{"compound": "unpassivated (110) face of rutile-structured TiO₂", "system": "ordered monolayer of the thiol C10H5F17S (R-SH → RS* + H*, R = 1H,1H,2H,2H-perfluorodecyl, H* on a surface anion), packing density 2.61 molecules/nm², 1 per supercell", "method": "r2SCAN+rVV10 on rev-vdW-DF2 geometries", "remark": "not checked against measurements; sensitive to the slab's thickness", "reaction energy per molecule (from the uncoated surface and the gas, negative if favourable) [eV]": -1.75}
{"compound": "hydroxyl-covered (0001) face of alpha-Al₂O₃ bearing 15.3 bridged OH groups per square nanometre", "system": "N atom (in a molecule with no bond to the surface; bonded to 2 H and C; accepting an H bond from O, donating an H bond to O) of intact adsorbed BuNH2, adsorbed at a surface density of 0.73 × 10¹⁴ per cm²", "method": "r2SCAN on r2SCAN+rVV10 geometries", "Bader charge of N (ground state) [e]": -1.20, "Bader charge of N (with the core hole, counting its charge) [e]": -1.19, "adsorbate's gain of Bader electrons with the core hole (which overstates the charge transfer)": 0.10}
{"compound": "amorphous In-Ga-Zn oxide (In:Ga:Zn = 3:2:1)", "system": "O atom (bonded to 1 Ga and 2 Zn; 2.86 Å from the defect) at interstitial H (charge -1; as H on metal; nearest metals In at 1.8 Å, Zn at 2.1 Å, Ga at 2.7 Å, Zn at 3.1 Å and Ga at 3.5 Å)", "method": "r2SCAN", "remark": "such values missed their lab check; a learned potential made the glass; usually not the lowest form at this charge", "quadrupole coupling C_Q of ¹⁷O [MHz]": 4.73, "field-gradient asymmetry η": 0.15}
{"compound": "tetragonal zirconium silicate (ZrSiO₄)", "space_group": "I4₁/amd", "system": "F at the O position adjacent to La at the Zr position, lowest-energy configuration for each charge state", "method": "DD-r2SCAN", "remark": "the supercell may bias an open shell's anisotropy; not checked against measurements", "lowest principal value of the elastic dipole (positive if it expands the crystal) (charge +1, Fermi level at the valence band top) [eV]": 22.7, "middle principal value of the elastic dipole (positive if it expands the crystal) (charge +1, Fermi level at the valence band top) [eV]": 27.0, "highest principal value of the elastic dipole (positive if it expands the crystal) (charge +1, Fermi level at the valence band top) [eV]": 33.9}
{"compound": "VN", "space_group": "P-6m2", "system": "Ag on N's site, rich limits set by the pure elements or spontaneous vacancies, ignoring other compounds", "method": "optB86b-vdW on r2SCAN geometries", "remark": "not checked against measurements", "solution energy (V-rich, Ag from bulk Ag) [eV]": 9.09, "solution energy (N-rich, Ag from bulk Ag) [eV]": 11.83}
{"compound": "monoclinic hafnium oxide", "system": "Si at the Hf position adjacent to an O vacancy, O sublattice position coordinated by 3 Hf atoms, mean separation 2.08 Å, total spin magnetization 0 μB (charge state 0), 1 μB (charge state -1)", "method": "DD-r2SCAN", "remark": "such values missed their lab check", "vertical photoionization energy (electron release from charge -1) [eV]": 2.83}
{"compound": "CuAl2", "space_group": "I4/mcm", "system": "Sc migration by the vacancy mechanism, on Al's site, paired with a vacancy of Al", "method": "RPBE on r2SCAN geometries", "remark": "not checked against measurements", "solute-vacancy binding energy (positive if they attract) [eV]": 1.07}
{"compound": "O-modified Al(110) (1.1 O nm⁻² added to the bare surface)", "system": "recoil ejection of AlO from the surface, AlO with its shared ligands kicked outward normal to the surface, its Al bonded to 6 surface Al atoms and its O atoms making 2 bonds to surface Al, Al 0.43 Å under the uppermost atom, 0.90 nm², 0 K, one run at 6.105 eV recoil, fragment being the kicked atoms carrying any ligands that held on, minus any that split away", "method": "r2SCAN molecular dynamics", "kinetic energy of the departing fragment along the normal (at 103.42 fs) [eV]": 1.19, "kinetic energy of the departing fragment along the normal (at 127.47 fs) [eV]": 0.55, "kinetic energy of the departing fragment along the normal (at 186.27 fs) [eV]": 0.09}
{"compound": "(111)-oriented germanium in which every top surface atom carries one H atom", "system": "etch step (*Ge)Si(OH)3 + H2O(g) → *GeH + Si(OH)4(g) (H2O breaking the last Si-Ge back bond), cell area 1.25 nm²", "method": "HSE06-D3(BJ)//r2SCAN+rVV10", "remark": "its k-points omit Γ, so the gap may be too wide", "calculated gap of the thin slab with its surface states (before the step) [eV]": 1.82, "highest occupied level of the slab (before the step, relative to vacuum) [eV]": -4.78, "lowest unoccupied level of the slab (before the step, relative to vacuum) [eV]": -2.96, "calculated gap of the thin slab with its surface states (at the transition state) [eV]": 1.78, "calculated gap of the thin slab with its surface states (after the step, with any gaseous product gone) [eV]": 1.82, "highest occupied level of the slab (after the step, with any gaseous product gone, relative to vacuum) [eV]": -4.87}
{"compound": "amorphous ternary oxide containing indium and zinc in a mole ratio of 1 to 5", "system": "O atom (bonded to 4 Zn; 3.13 Å from the defect) at an O vacancy with one H 2.3 Å away (charge -1; as H on metal; the missing O was bonded to 1 In and 4 Zn; the metals nearest to the vacant site are Zn at 1.5 Å, Zn at 1.7 Å, Zn at 2.0 Å, Zn at 2.4 Å and In at 2.4 Å)", "method": "LAK on r2SCAN geometries", "remark": "such values missed their lab check; a learned potential made the glass; it may ionize in a larger cell; metals trap two of the electrons, and in HSE06 such forms are almost never as stable as charge +1", "quadrupole coupling C_Q of ¹⁷O [MHz]": 2.81}
{"compound": "interstitial H in amorphous In-Hf-Zn oxide (In:Hf:Zn = 3:1:2)", "method": "HISS", "remark": "a learned potential made the glass; not checked against measurements; in r2SCAN it would probably ionise first at some sites", "standard deviation over sites of the lowest single-hop barrier (charge -1, H moves among the metals) [eV]": 0.36, "standard deviation over sites of the lowest single-hop barrier (charge -1, from H on metal to a hydroxyl) [eV]": 0.48}
{"compound": "bixbyite indium oxide", "system": "Tc at the In position, In site with O coordination number 6 and average bond distance 2.19 Å, supercell moment 2 μB for charge +2, 3 μB for charge +1, metastable atomic arrangement for charge +1", "method": "r2SCAN", "remark": "such energies were too low in their lab check", "vertical photoionization energy (electron release from charge +1) [eV]": 1.46}